DFT results

Within r²SCAN, PdPbF₄ (I4/mcm) is found to have a vib. free energy (50 K) of 40 meV atom⁻¹, a vib. free energy (100 K) of 36 meV atom⁻¹, a vib. free energy (200 K) of 18 meV atom⁻¹, a vib. free energy (298 K) of -10 meV atom⁻¹, a vib. free energy (600 K) of -137 meV atom⁻¹ and a vib. free energy (1000 K) of -362 meV atom⁻¹.
Sn₃GeTe₄ (R3m) (at 300 kelvin) was studied in r²SCAN+rVV10, where its a-axis phonon thermal conductivity κ_ph equals 2.0 W/(m·K), its lattice thermal conductivity κ_l in the b direction equals 2.0 W/(m·K) and its c-axis lattice thermal conductivity equals 2.0 W/(m·K).